Computed values

compound; symmetry; functional; result
MnTiTaO6; No. 102; r²SCAN+U; "average partial charge on manganese by Bader partitioning 1.90 e; average partial charge on titanium by Bader partitioning 2.41 e; average partial charge on tantalum by Bader partitioning 3.04 e; average partial charge on oxygen by Bader partitioning -1.23 e"
K2U3O8(TeO3)2; No. 2; DFT-r2SCAN; "average partial charge on potassium by Bader partitioning 0.89 e; average partial charge on uranium by Bader partitioning 3.05 e; average partial charge on tellurium by Bader partitioning 2.40 e; average partial charge on oxygen by Bader partitioning -1.12 e"
Pd3Hg; No. 139; DFT-r2SCAN; "average partial charge on palladium by Bader partitioning -0.05 e; average partial charge on mercury by Bader partitioning 0.14 e"
Rb2Sr2(CO3)3; I213; DFT-r2SCAN; "average partial charge on rubidium by Bader partitioning 0.89 e; average partial charge on strontium by Bader partitioning 1.69 e; average partial charge on carbon by Bader partitioning 2.32 e; average partial charge on oxygen by Bader partitioning -1.34 e"
CASN (CaAlSiN3); No. 4; DFT-r2SCAN; "average partial charge on calcium by Bader partitioning 1.50 e; average partial charge on aluminum by Bader partitioning 2.49 e; average partial charge on silicon by Bader partitioning 3.16 e; average partial charge on nitrogen by Bader partitioning -2.39 e"
ZrTiBi; No. 63; DFT-r2SCAN; "average partial charge on zirconium by Bader partitioning 0.71 e; average partial charge on titanium by Bader partitioning 0.64 e; average partial charge on bismuth by Bader partitioning -1.35 e"
KMgVO4; R-3; DFT-r2SCAN; "average partial charge on potassium by Bader partitioning 0.87 e; average partial charge on magnesium by Bader partitioning 1.77 e; average partial charge on vanadium by Bader partitioning 2.26 e; average partial charge on oxygen by Bader partitioning -1.22 e"
β-Ge3N4; P63/m; DFT-r2SCAN; "average partial charge on germanium by Bader partitioning 2.20 e; average partial charge on nitrogen by Bader partitioning -1.65 e"
Zr6FeAu2; P-62m; DFT-r2SCAN; "average partial charge on zirconium by Bader partitioning 1.04 e; average partial charge on iron by Bader partitioning -2.05 e; average partial charge on gold by Bader partitioning -2.08 e"
C13H8AgF3N4O3S2; No. 2; r²SCAN+rVV10; "average partial charge on silver by Bader partitioning 0.64 e; average partial charge on carbon by Bader partitioning 0.36 e; average partial charge on oxygen by Bader partitioning -1.40 e; average partial charge on nitrogen by Bader partitioning -0.99 e; average partial charge on hydrogen by Bader partitioning 0.13 e; average partial charge on sulfur by Bader partitioning 1.91 e"
Na3Ca2NbO6; No. 70; DFT-r2SCAN; "average partial charge on sodium by Bader partitioning 0.86 e; average partial charge on calcium by Bader partitioning 1.54 e; average partial charge on niobium by Bader partitioning 2.80 e; average partial charge on oxygen by Bader partitioning -1.41 e"
ScHfZn2; No. 123; DFT-r2SCAN; "average partial charge on scandium by Bader partitioning 1.43 e; average partial charge on hafnium by Bader partitioning 1.07 e; average partial charge on zinc by Bader partitioning -1.25 e"